First-principles data

PBEsol ΔSCF on r2SCAN+rVV10 geometries run on clean monoclinic ZrO2(-111) surface, C atom (in C6H18N3Zr; bonded to 3 H and N; C-N 1.46 Å) of reacted Zr(NMe2)4 (split into C6H18N3Zr (on O and Zr) and C2H6N (on Zr)), coverage 0.75 × 10¹⁴ cm⁻² (remark: not checked against measurements; other products may be lower) finished: C 1s chemical shift relative to C bonded to 3 H and N in gaseous tetrakis(dimethylamido)zirconium, averaged over 8 such atoms = -0.92 eV
r2SCAN ΔSCF on r2SCAN+rVV10 geometries run on α-cristobalite SiO2(101) surface with 4.9 single silanol groups per nm², C atom (in CHCuO2; bonded to H, 2 O and Cu) of the adsorbed product of the step O-Cu(hfac)* + HCOOH → O-Cu(O2CH)* + Hhfac (earlier: Cu(hfac)2 binds at O-H and loses hfac as Hhfac), coverage 0.61 × 10¹⁴ cm⁻² (remark: not checked against measurements; the product may have lower forms; less sure, as electrons probably drifted into a level that the hole pulls down) finished: C 1s core-level shift relative to C bonded to H and 2 O in gas-phase HCOOH = -1.22 eV, screening contribution to the C 1s CLS with respect to C bonded to H and 2 O in HCOOH(g) = -1.55 eV
r2SCAN ΔSCF on r2SCAN+rVV10 geometries run on (001)-oriented monoclinic HfO2 after surface hydroxylation (7.6 × 10¹⁴ OH/cm² in bridging sites), C atom (bonded to H, 2 C and Hf) of intact adsorbed HfCp(NMe2)3, coverage 0.95 × 10¹⁴ cm⁻² (remark: not checked against measurements; partly dissociated, with a bond stretched by over 18%; at best metastable, as a reacted form is lower) finished: C 1s binding energy shift relative to C bonded to H, 2 C and Hf in gas-phase HfCp(NMe2)3 = -1.34 eV, initial-state part of the C 1s shift (relative to C bonded to H, 2 C and Hf in gaseous HfCp(NMe2)3) = -0.22 eV, final-state (screening) contribution to the C 1s core-level binding-energy shift relative to C bonded to H, 2 C and Hf in gaseous HfCp(NMe2)3 = -1.12 eV
r2SCAN ΔSCF on r2SCAN+rVV10 geometries run on bare β-Si3N4 (0001) surface, C atom (bonded to 3 H and C; 2.3 Å above the adsorbate-free surface's top heavy atom) of intact adsorbed SiH2(NEt2)2, coverage 0.67 × 10¹⁴ cm⁻² (remark: not checked against measurements; the surface is metastable, as it has a lower form; partly dissociated, with a bond stretched by over 18%; at best metastable, as a reacted form is lower) finished: C 1s CLS referenced to C bonded to 3 H and C in the free SiH2(NEt2)2 molecule = -0.25 eV, initial-state part of the C 1s shift (relative to C bonded to 3 H and C in gaseous SiH2(NEt2)2) = 0.74 eV, final-state (screening) part of the C 1s shift (relative to C bonded to 3 H and C in gaseous SiH2(NEt2)2) = -0.99 eV